First-principles data

1. Sn4S5Se3 (Cm), ordered Cm structure with 54% unlike-atom pairs: PET-OMAD-S (machine-learned potential) (remark: doubtful: it includes the strain energy of another functional's geometry) ΔHf -0.39 eV per atom
2. PbAl2S4 (Cccm), biaxially strained by +1% in the (001) plane: PET-OMat-S (machine-learned potential) strain energy 1.289 meV per atom, average in-plane stress (σxx + σyy)/2 (tensile > 0) 0.842 GPa
3. cubic Heusler Ni2MnGa, ε_[111] = +1.5%, uniaxial: DFT (PBEsol) total magnetic moment per atom 1.01 μB per atom; vs experiment: unstrained Ni2MnGa (Fm-3m): saturation moment per atom 1.04 μB
4. Y2Sc2InN5 (I4/mmm), biaxially strained by -0.8% in the (001) plane: DFT (PBEsol) length of lattice vector a 3.298 Å, c-axis lattice parameter 23.30 Å, volumetric mass density 5.928 g/cc, average nearest-neighbor distance ⟨dNN⟩ 2.275 Å, shortest center-to-vertex distance in the Y coordination polyhedron 2.307 Å, first-shell Y bond distance (max.) 2.528 Å
5. Sr2AlBiO6 (Fm-3m): DFT (PBEsol) ΔHf -2.35 eV per atom
6. TiSe2, 2D sheet, biaxial strain ε∥ = +1.5%: GFN1-xTB (tight binding) softest optical mode frequency at q = 0 (negative if unstable) 141.6 1/cm
7. B33 ZrNi (Cmcm), under 10 GPa: DFT (PBEsol) mean density of states in a window of roughly ±0.2 eV centred on EF 0.703 states/eV per atom, mean carrier speed at the Fermi energy 3.163 10⁵ m/s, melting temperature 1605 K; vs experiment: ZrNi (B33 (CrB type), Cmcm) at ambient pressure: melting point 1533 K
8. Ni4AgCuSn2 (P4/mmm), ε_[100] = +1%, uniaxial: DFT (PBE) calculated E_gap 0.00 eV